First-principles data

Cu<sub>2</sub>ClF (space group P4/mmm) by SevenNet-l3i5 (machine-learned potential) (remark: doubtful: it relaxed to a cell whose proportions differ from the given one's by over 8%; without LO-TO splitting) => ω<sub>max</sub>(Γ) 364 cm-1
VNbCB (space group R3m), +1% uniaxial strain along [0001] by PW91 => density of electronic states g(E) within roughly 0.2 eV on either side of the Fermi level 0.497 states/eV per atom, ⟨v<sub>F</sub>⟩ 3.551 10⁵ m/s, E<sub>strain</sub> 1.016 meV atom⁻¹, σ (uniaxial, tension positive) 3.219 GPa